| compound | system | method | remark | result |
|---|---|---|---|---|
| gaseous MnCl2⁺ | quintet, cation of: manganese dichloride | r2SCAN-D4//ωB97X-D3(BJ) | - | electronic energy of the septet relative to the quintet 0.86 eV |
| amorphous InGaZnO4 (cooled at 270 K/ps) | O atom (bonded to 1 In and 2 Ga; 3.56 Å from the defect) at interstitial H (charge -1; as H on metal; nearest metals In at 1.8 Å, In at 2.8 Å, Zn at 3.1 Å, Ga at 3.1 Å and Zn at 3.3 Å) | HSE06 on r2SCAN geometries | such values missed their lab check; a learned potential made the glass; usually not the lowest form at this charge | quadrupole coupling C_Q of ¹⁷O 5.16 MHz |
| gaseous ScCp2(hmds) | hmds: bis(trimethylsilyl)amido | PBE0-D3(BJ) | - | dipole moment 1.33 D; HOMO energy -5.83 eV; computed HOMO-LUMO gap 4.59 eV; zero-point energy 1043.3 kJ/mol; standard entropy at 298 K 706 J/(mol K); harmonic wavenumber of the strongest infrared band 807 cm-1 |
| non-resonant production of the fragment ion pair Rh⁻ + C2H4⁺ by electron impact on gaseous Rh(C2H4) | - | ωB97M-V//ωB97X-D3(BJ) | not checked against measurements; an atom's spin-orbit lowering may be too small | thermochemical threshold energy at 0 K 11.06 eV |
| adsorbed tantalum cluster of 4 atoms on single-layer MoS2 | lowest in energy among the heaped or upright isomers | r2SCAN+rVV10 | - | shortest Ta-Ta distance within the cluster 2.64 Å; shortest distance to a surface S atom 2.32 Å; net Bader charge on the cluster 2.72 e; net Hirshfeld spin moment on the cluster 1.4 μB; adhesion energy against the free cluster frozen in this shape (positive if bound) 6.64 eV |
| product complex for the gas-phase ligand-exchange reaction B(CH3)3 + AlCl3 → BCl(CH3)2 + Al(CH3)Cl2 | in the singlet electronic state | ωB97X-D3(BJ) | - | Al-C distance (bond that the reaction forms) 1.94 Å; Al-C Mayer bond order (bond that the reaction forms) 1.11 |
| AlN | interstitial C, charge +1, spin 1/2, about Cs symmetry, nucleus: Al with 4 N at 1.85 to 1.91 Å, 1.91 Å from the atom with the most spin | PBEsol on HSE06 geometries | the isotropic part lacks core polarization | isotropic ²⁷Al hyperfine coupling a -2.92 MHz; axial ²⁷Al hyperfine coupling b (A∥ = a + 2b) -0.80 MHz |
| (41-51) twin boundary in WC-type MoP | - | r2SCAN | - | radius of the largest interstitial hole, to the nearest nucleus 2.14 Å |